First-principles data

## ordered KTa0.5Nb0.5O3 (#99)
HSE03 results
calculated E_gap: 2.7 eV
experiment: KTa0.5Nb0.5O3 (alloy): band gap 3.6 eV

## dhcp Pd
EAM (force field) results
remark: doubtful
energy difference ΔE with respect to the I4/mmm phase: -24.29 meV/atom

## Cs2PdI6 (#139), (001) in-plane biaxial strain of -1%
WC results
strain energy: 0.935 meV/atom
mean in-plane normal stress in the tension-positive convention: -0.344 GPa

## ScBi2FeO6 (R3)
LAK results
total magnetic moment per atom: 0.5 Bohr magnetons per atom